crystal & symmetry & system & functional & remark & result \\
\hline
cubic Th$_{3}$Co$_{3}$Sn$_{4}$ & I$\bar{4}$3d, No. 220 & - & r2SCAN meta-GGA & - & shear modulus 32 GPa; tensile modulus 83 GPa \\
cubic TiFeIr$_{2}$ & Fm$\bar{3}$m, No. 225 & (331) slab & r2SCAN meta-GGA & - & γ$_{surf}$ 2.19 J m-2 \\
monoclinic CuNi$_{2}$(PO$_{4}$)$_{2}$ & P2$_{1}$/c, No. 14 & (011) slab & r²SCAN+U+rVV10 & - & γ$_{surf}$ 0.90 J m-2 \\
TlHo2(AsO4)3 & C2/c & - & G₀W₀@r²SCAN & 4f levels left out & bandgap calculated with G0W0 3.99 eV \\
AgB3O5 & Pna21 & - & HSE06 hybrid DFT & - & formation energy per atom -2.13 eV per atom \\
Zr3As & P42/n & (110) surface & r2SCAN meta-GGA & - & γ$_{surf}$ 1.67 J m-2 \\
triclinic Nb$_{4}$WO$_{13}$ & P1, No. 1 & - & r2SCAN meta-GGA & - & B$_{0}$ 174 GPa \\
Cs4TaIn5P8 & I222 & - & r²SCAN+rVV10 & - & mass density 4.70 g/cm3; energy above the lowest-energy combination of other phases 41 meV atom⁻¹; cohesive energy (E$_{coh}$) 3.47 eV per atom \\